According to detailed balance with unit sticking on rev-vdW-DF2, NiCp2 adsorbed on Al-terminated Ni2Al3(10-11) (remark: this method missed its lab check on binding energies) has a log10(kd/s⁻¹) for desorption at 200 °C of -1.6, a log10(kd/s⁻¹) for desorption at 300 °C of 1.8 and a log10(kd/s⁻¹) for desorption at 400 °C of 4.2.